Simulation summary

According to ωB97X-D3(BJ), the gas-phase adduct of AlH(CH<sub>3</sub>)<sub>2</sub> with PH<sub>3</sub> preceding protonolysis to Al(CH<sub>3</sub>)<sub>2</sub>(PH<sub>2</sub>) and H<sub>2</sub> (singlet) has an Al–H distance (bond broken in the reaction) of 1.61 angstrom, a Mayer bond order of the reaction's scissile Al–H bond of 0.94, a H–P distance (bond broken in the reaction) of 1.41 angstrom, a Mayer bond order of the reaction's scissile H–P bond of 0.96, a r(Al–P) for the bond made in the reaction of 2.54 angstrom and a Mayer bond index of the Al-P bond that the reaction creates of 0.42.
According to ωB97X-D3(BJ), the transition state of the gas-phase ligand exchange MoHCp(CO)3 + AlCl3 → MoCpCl(CO)3 + AlHCl2 (singlet path) has a bond-forming Al···H distance of 1.61 angstrom and a forming-bond Al-H Mayer BO of 0.67.
At the ωB97X-D3(BJ) level, the gas-phase ligand-exchange reaction IrH<sub>3</sub>F<sub>3</sub> + AlH<sub>3</sub> → IrH<sub>4</sub>F<sub>2</sub> + AlH<sub>2</sub>F shows an Al–H bond length (reacting bond, second reactant) of 1.59 angstrom, a MBO(Al–H) for the reacting bond in the second reactant of 0.95 and a Hirshfeld charge at the Al center of the second reactant of 0.49 e.